{"formula": "monoclinic HfO2", "sg": "P21/c", "case": "Zr on Hf's site next to interstitial H, charge +1, C1 symmetry, local vibrational mode: the highest of 2, mainly a stretch of O-H", "xc": "DFT-r2SCAN", "share of the mode's kinetic energy (on the defect's H)": 0.94, "share of the mode's kinetic energy (on an O 0.98 Å from the defect's H)": 0.06}
{"formula": "beta-Si3N4", "case": "H in an interstitial position (H_i), charge -1, Cs symmetry, local vibrational mode: the 3rd highest of 3, a bend or wag of H across its bonds to Si and Si", "xc": "DFT-r2SCAN", "share of the mode's kinetic energy (on the defect's H)": 0.93, "angle of the motion from the c axis (for the defect's H) [degrees]": 89}
{"formula": "diamond cubic Si", "sg": "Fd-3m", "case": "Sn on Si's site next to interstitial C, charge 0, Cs symmetry, local vibrational mode: the highest of 3", "xc": "DFT-r2SCAN", "share of the mode's kinetic energy (on the defect's C)": 0.82, "share of the mode's kinetic energy (on a Si 1.79 Å from the defect's C)": 0.07, "share of the mode's kinetic energy (on a Si 1.74 Å from the defect's C)": 0.06, "share of the mode's kinetic energy (on a Si 1.78 Å from the defect's C)": 0.04, "angle of the motion from a ⟨111⟩ direction (for the defect's C) [degrees]": 9}
{"formula": "alpha-quartz SiO2", "case": "complex of Si-site Hf and Si-site C (Hf_Si–C_Si), charge 0, C1 symmetry, local vibrational mode: the 5th highest of 5, mostly of atoms other than the defect's C, in a phonon gap", "xc": "DFT-r2SCAN", "remark": "the structure may be metastable in r2SCAN; may lie within the host's longitudinal optical band", "share of the mode's kinetic energy (on an O 1.42 Å from the defect's C)": 0.33, "share of the mode's kinetic energy (on an O 1.40 Å from the defect's C)": 0.26, "share of the mode's kinetic energy (on a nearby Si, the higher in share of 2 such)": 0.14, "share of the mode's kinetic energy (on a nearby Si, the lower in share of 2 such)": 0.14, "share of the mode's kinetic energy (on an O 1.36 Å from the defect's C)": 0.03, "share of the mode's kinetic energy (on an O 1.39 Å from the defect's C)": 0.03}
{"formula": "4H-SiC", "sg": "P63mc, #186", "case": "complex of Si-site Mg and Si-site As (Mg_Si–As_Si), 4H polytype, charge +1, Cs symmetry, local vibrational mode: the 2nd highest of 4, mostly of atoms other than the defect's Mg, in a phonon gap", "xc": "DFT-r2SCAN", "share of the mode's kinetic energy (on a C 2.09 Å from the defect's Mg)": 0.56, "share of the mode's kinetic energy (on a nearby Si)": 0.07, "share of the mode's kinetic energy (on the defect's Mg)": 0.05}
{"formula": "alpha-Al2O3", "sg": "R-3c", "case": "C on Al's site next to C on O's site, charge +3, C1 symmetry, local vibrational mode: the 4th highest of 4", "xc": "DFT-r2SCAN", "remark": "the structure may be metastable in r2SCAN; may lie within the host's longitudinal optical band", "share of the mode's kinetic energy (on the defect's C with the longer distance to its nearest O)": 0.64, "share of the mode's kinetic energy (on an O 1.48 Å from the defect's C)": 0.15, "share of the mode's kinetic energy (on an O 1.51 Å from the defect's C)": 0.05, "share of the mode's kinetic energy (on an O 1.52 Å from the defect's C)": 0.03, "share of the mode's kinetic energy (on the defect's C with the shorter distance to its nearest O)": 0.02, "angle of the motion from the c axis (for the defect's C with the longer distance to its nearest O) [degrees]": 31}
{"formula": "β-Ga2O3", "case": "complex of H in an interstitial position and O-site C (H_i–C_O), charge +3, at a 3-fold site of O, C1 but nearly Cs symmetry, local vibrational mode: the highest of 5, mainly a stretch of C-H", "xc": "DFT-r2SCAN", "share of the mode's kinetic energy (on the defect's H)": 0.93, "share of the mode's kinetic energy (on the defect's C)": 0.07}
{"formula": "GaN", "case": "complex of N-site O and Ga-site Be (O_N–Be_Ga), charge 0, C3v symmetry, local vibrational mode: the 2nd highest of 4, 2-fold degenerate, in a phonon gap", "xc": "DFT-r2SCAN", "share of the mode's kinetic energy (on an N 1.74 Å from the defect's Be)": 0.02}
{"formula": "InGaZnO4", "sg": "P2/m, #10", "case": "complex of the In vacancy and Ga-site Si (V_In–Si_Ga), Ga and Zn ordered in rows, charge -2, C1 symmetry, local vibrational mode: the 4th highest of 4, mainly a stretch of O-Si", "xc": "DFT-r2SCAN", "share of the mode's kinetic energy (on an O 1.68 Å from the defect's Si)": 0.53, "share of the mode's kinetic energy (on an O 1.66 Å from the defect's Si)": 0.18, "share of the mode's kinetic energy (on the defect's Si)": 0.14, "share of the mode's kinetic energy (on an O 1.64 Å from the defect's Si)": 0.09}